{"compound": "GdTa4C5", "space_group": "R-3m", "system": "compare: mixture", "method": "PBE against the same mixture", "energy in PBE above the mixture of its competing phases [meV per atom]": -2}
{"compound": "PbBe(OH)4", "space_group": "P21", "system": "compare: mixture", "method": "PBE against the same mixture", "energy in PBE above the mixture of its competing phases [meV per atom]": 45}
{"compound": "Pb2HgF6", "space_group": "P-62c", "system": "compare: mixture", "method": "PBE against the same mixture", "energy in PBE above the mixture of its competing phases [meV per atom]": 30}
{"compound": "Ca2(OH)4·3H2O", "space_group": "C2", "system": "compare: mixture", "method": "PBE against the same mixture", "energy in PBE above the mixture of its competing phases [meV per atom]": 11}
{"compound": "Al3 Fe4 W1", "space_group": "Im3̄m", "system": "compare: mixture", "method": "PBE against the same mixture", "energy in PBE above the mixture of its competing phases [meV per atom]": -77}
{"compound": "Ba1 Be1 H4 O4", "space_group": "I4cm", "system": "compare: mixture", "method": "PBE against the same mixture", "energy in PBE above the mixture of its competing phases [meV per atom]": 38}
{"compound": "Li5Nd3C2", "space_group": "P4/mmm", "system": "compare: mixture", "method": "PBE against the same mixture", "energy in PBE above the mixture of its competing phases [meV per atom]": 27}
{"compound": "Mo1 Te4 W1", "space_group": "Pmma", "system": "compare: mixture", "method": "PBE against the same mixture", "energy in PBE above the mixture of its competing phases [meV per atom]": 13}